DFT results

At the harmonic transition-state theory on rev-vdW-DF2 level, the elementary step Zn(hfac)* → Zn* + hfac* on the Cu(111) surface (hfac: hexafluoroacetylacetonate) (remark: this method missed its lab check on barriers; only an estimate, as no saddle converged) shows a log10 of the forward rate constant in s⁻¹ (200 °C) of 1.6, a log10 of the forward rate constant in s⁻¹ (300 °C) of 3.5, a log10 of the forward rate constant in s⁻¹ (400 °C) of 4.9 and a log10 of the backward rate constant in s⁻¹ (300 °C, per site at unit coverages) of 9.8.